Simulation summary

Compound  Space group  System  Functional  Result
Zr2TaSe6  R-3  -  HISS+SOC  calculated band-gap energy 0.00 eV
Hf2GaN  R-3m  Pb substituting for Hf, 1 in 14  MS-B86bl  density of electronic states g(E) within roughly 0.4 eV on either side of the Fermi level 0.355 states/eV per atom